## 2H-SiC (space group P6₃mc, hexagonal), temperature: 300, bands: hse06, carriers: holes, doping: 19
derived from HSE06 and from r2SCAN's bands fitted to HSE06's (with spin-orbit coupling) results
calculated band gap with spin-orbit coupling: 3.16 eV
experiment: band gap 3.2 eV (2H)

## orthorhombic OsGaP (space group Aea2, orthorhombic)
DFT-HSE06 results
calculated least direct gap: 0.29 eV

## rhombohedral CaPbSe₂ (space group R3̄m, rhombohedral)
DFT-HSE06 results
assured complexity factor of the electrons in HSE06: 1.1
assured density-of-states mass of the electrons in HSE06: 0.25 mₑ
least vertical distance from the electrons' band to the next, near its edge, in HSE06, up to 5 eV: 1.40 eV
mean mass of the heavier carrier in HSE06: 0.29 mₑ

## hexagonal Ni₃GaTeSe (space group P6₃mc, hexagonal)
DFT-r2SCAN results
density: 7.10 g/cm³
energy above competing phases: 71 meV/atom
cohesive energy: 3.90 eV/atom
states at Fermi level: 0.69 per eV per atom